Simulation summary

AlCd2LiS4 [I-42m, tetragonal] by PET-OMat-S+D3(BJ) (machine-learned potential) → bulk modulus B 52 GPa
ordered Be2Ge0.5Sn0.5 [R-3m, rhombohedral] by DFT (PBEsol) → D(E) averaged from about 0.2 eV below to about 0.2 eV above E_F 0.155 states/eV per atom, G_H 17.91 GPa, E_Hill 50.23 GPa, elastic modulus C11 128.7 GPa, elastic modulus C12 53.24 GPa, elastic modulus C13 70.28 GPa
Ra2Rb2S3 [C2/m, monoclinic] by HSE06 hybrid DFT → density ρ 3.938 g/cm³, nearest-neighbor distance averaged over all atoms 3.218 Å, lattice parameter along the a axis 15.86 Å, lattice constant b 4.677 Å, lattice constant c 8.426 Å, conventional unit cell angle β 103.9 deg
cadmium carbodiimide [R-3m, rhombohedral], ε_biax = -0.5% in the (0001) plane by HSE06 hybrid DFT → theoretical minimum direct band gap 3.726 eV
Nb6TiZr2 [Fmmm, orthorhombic], 9 GPa by PET-MAD-S 1.6 (machine-learned potential) (remark: without LO-TO splitting) → maximum zone-center phonon frequency (no LO-TO splitting) 197 1/cm
IO2F [Cc], +3% biaxial strain in the (010) plane by DD-r²SCANH → theoretical energy gap 4.50 eV
AgGe2Zr [P4/nmm, tetragonal] by SevenNet-l3i5 (machine-learned potential) → cell volume per atom 18.6 Å^3/atom
AuAg4 [I4/m], at 2.5 GPa by DFT (PBEsol) → D(E) averaged from about 0.2 eV below to about 0.2 eV above E_F 0.259 states/eV per atom